At the GW (G₀W₀@PBE) level, rock-salt silver chloride (uniaxial strain ε = +1.5% along [110]) shows a calculated energy band gap of 2.1 eV. Experimentally, unstrained AgCl (Fm-3m) has a band gap of 3.33 eV.